ωB97M-V//r2SCAN+rVV10 predicts that the reaction O-H* + B2H6 → O-BH2* + BH3* + H2 (with further changes of bonds) on a-SiO₂ slab with 4.1 surface OH per nm² (1.45 nm² supercell) (remark: r2SCAN+rVV10 missed its lab check on barriers; one patch of a glass that a learned potential made; other bonds change too; the slab has a lower form) has a ΔE‡ (from the adsorbed state) of 0.98 eV and a ΔETS (vs. separated reactants) of 0.56 eV.